Simulation summary

DFT (PBEsol) gives Co substituting for P (site 2 of 2) in orthorhombic cadmium diphosphide (substitution level 1/16) a ΔE_sub of 2.48 eV.